First-principles data

Q: What does r²SCAN give for an O atom (of a hydroxyl; neighbours Ga at 2.04 Å (which has 5 O), Zn at 2.16 Å (5 O), In at 2.18 Å (6 O); H at 1.001 Å; 1.0 Å from the defect) at interstitial H (charge +1; as a hydroxyl; nearest metals Zn at 2.3 Å, Ga at 2.4 Å, Zn at 2.4 Å, In at 2.6 Å and Zn at 2.7 Å) in melt-quenched amorphous InGaZnO4 (quench rate 3 K/ps) (remark: such values missed their lab check; a learned potential made the glass)?
A: The ¹⁷O NMR quadrupolar coupling parameter C_Q is -4.57 MHz and the η_Q is 0.83.